DFT results

Task: estimate the optB88-vdW//rev-vdW-DF2 result for adsorbed CH3NHCH on Ni(111) (remark: the same calculation in rev-vdW-DF2 missed its lab check).
Answer: ΔE_form with CH4, NH3 and H2 gases as the energy reference 1.74 eV

Q: What does HSE give for a-In-Ga-Zn-O (In:Ga:Zn = 10:1:1) containing an O_i defect (at a site where it rests at charge 0 as a peroxide ion, with O bonded to In at 2.28 Å, In at 2.28 Å, and O bonded to Ga at 1.92 Å, In at 2.23 Å, In at 2.60 Å, Fermi level at the conduction band minimum, against ½O2) (remark: a learned potential made the glass; not checked against measurements, and a related check on crystals missed; one site in one model; includes a lasting rearrangement of the glass)?
A: The charged-state formation energy (q = -2) is -0.23 eV.

Q: What does DD-PBE0 give for N on O's site in amorphous In-Zn oxide (In:Zn = 5:1) (at an O site originally bonded to In at 2.09 Å, In at 2.14 Å, In at 2.19 Å, Fermi level at the conduction band minimum, against ½N2 and ½O2) (remark: a learned potential made the glass; not checked against measurements, and a related check on crystals missed; one site in one model)?
A: The charged-state formation energy (q = +1) is 4.72 eV and the charged-state formation energy (q = -1) is 4.50 eV.

Task: estimate the RPBE//rev-vdW-DF2 result for BF adsorbed on B-precovered Mo(110) with 23.2 B atoms per nm² (lateral cell area: 1.12 nm²) (remark: the same calculation in rev-vdW-DF2 missed its lab check on clean surfaces).
Answer: ΔE_form with BH3, HF and H2 gases as the energy reference -2.64 eV and E_ads − E_ads(clean surface), positive if weaker -0.39 eV

Task: estimate the r2SCAN+rVV10//rev-vdW-DF2 result for the CH(O)CH2CH2CHCHCH2CH2CH ring adsorbed on Ir(111) (remark: the same calculation in rev-vdW-DF2 missed its lab check; some starts fell apart, so it may be short-lived).
Answer: ΔE_form with H2O, CH4 and H2 gases as the energy reference 7.33 eV

Task: estimate the HISS result for an O vacancy near the SiO2/Si0.75Ge0.25(001) interface, Si0.75Ge0.25 coherently strained to Si (site with bonds to 2 Si in the amorphous SiO2 layer, 4.5 Å from interface 2, EF at the top of the Si0.75Ge0.25 valence band, with respect to O2 molecules) (remark: one site in one model; not checked against measurements).
Answer: ΔHf (q = +1) 8.16 eV and ΔHf (q = 0) 6.24 eV

Task: estimate the DD-PBE0 result for a-In-Zn-O (In:Zn = 2:1) containing an O_i defect (at a site where it rests at charge 0 as a peroxide ion, with O bonded to Zn at 2.02 Å, In at 2.31 Å, and O bonded to In at 2.12 Å, Zn at 2.15 Å, Zn at 2.16 Å, Fermi level at the conduction band minimum, against ½O2) (remark: a learned potential made the glass; not checked against measurements, and a related check on crystals missed; a single hole may be bound too weakly; one site in one model; a lower form of another sort isn't counted).
Answer: charged-state formation energy (q = -1) 0.60 eV

Q: What does rev-vdW-DF2 give for SiF adsorbed on Ni/Si-terminated NiSi(111) (remark: this method missed its lab check)?
A: The ΔE_form with HF, SiH4 and H2 gases as the energy reference is -2.05 eV.

Q: What does RPBE//rev-vdW-DF2 give for NbH3 surface species on a NbSi2(10-12) slab with silicon termination (remark: the same calculation in rev-vdW-DF2 missed its lab check; the surface itself rearranges)?
A: The formation energy from bulk Nb and gaseous H2 is -0.29 eV.

Task: estimate the rev-vdW-DF2 result for COOH adsorbed on Ni-terminated δ-Ni2Si(100) (axes b < a < c) (remark: this method missed its lab check).
Answer: ΔE_form with H2O, CH4 and H2 gases as the energy reference 1.23 eV

Task: estimate the r2SCAN+rVV10//rev-vdW-DF2 result for cyclo[C(C(C)(CH2))CH(O)CHC(C)CHCH] adsorbed on Ru(0001) (remark: the same calculation in rev-vdW-DF2 missed its lab check).
Answer: ΔE_form with CH4, H2O and H2 gases as the energy reference 10.83 eV

Task: estimate the DD-PBE0 result for Cl on O's site in amorphous InGaZnO4 (mean over sites, Fermi level at the conduction band minimum, against ½Cl2 and ½O2) (remark: a learned potential made the glass; not checked against measurements).
Answer: charged-state formation energy (q = +1) 2.22 eV